amorphous InGaZnO4 of low density (5.24 g/cm³), Ga atom (bonded to 4 O at 1.82 to 1.95 Å), defect-free, quenched sample 1 by LAK on r2SCAN geometries (remark: such values missed their lab check; a learned potential made the glass) → ⁷¹Ga quadrupolar coupling constant C_Q 23.0 MHz
oxygen vacancy in amorphous mixed In–Ga oxide, metal ratio In:Ga = 3:1, number of atoms: 180, sample index: 5 by DD-PBE0 (remark: a learned potential made the glass; not checked against measurements; corrected for the glass's own relaxation) → depth of the thermodynamic transition level ε(+2/0) below the CBM, using the most stable site for each charge -0.37 eV
the reaction MoO(NH2)Cl3* → MoO(NH2)Cl2* + Cl* on Mo/N-terminated β-Mo2N(001) by rev-vdW-DF2 (remark: this method puts whole depositions too far uphill) → surface reaction energy ΔE, each adsorbate in its own cell -0.85 eV
CH3C(ads) → CH2C(ads) + H(ads) on the Ir(111) surface by optB88-vdW//rev-vdW-DF2 (remark: not checked against measurements) → surface reaction energy ΔE, each adsorbate in its own cell 0.26 eV
single Fe atom on free-standing monolayer 1H-WSe2 with a single W vacancy, as adsorbed, bottom-side approach by r2SCAN+rVV10 (remark: this method missed its lab check) → z (mid-plane of the sheet = 0) 0.00 Å
perovskite SrHfO3 with 1 Sr for Hf and 1 O vacancy in 8 formula units, lowest arrangement found, stress-free, space group P1, pseudocubic axes a ≤ b ≤ c, single domain at 0 K and fixed strain by r2SCAN+rVV10 with PBEsol's Born charges and ε∞ (remark: this method missed its lab check) → lowest principal static k-value 24.4, intermediate principal value of the static permittivity tensor 28.7, maximum static dielectric eigenvalue ε_max 29.4
gas-phase dissociation MoOCl(OtBu)⁺ → MoCl(OtBu) + O⁺ by ωB97M-V//ωB97X-D3(BJ) (remark: not checked against measurements) → dissociation energy at 0 K 12.42 eV
dissociative attachment process e + AlH(NH3) → H⁻ + Al(NH3) in the gas phase by CCSD(T)//ωB97X-D3(BJ) (remark: not checked against measurements; a structure keeps a stray imaginary mode) → E_th (thermochemical, 0 K) 2.37 eV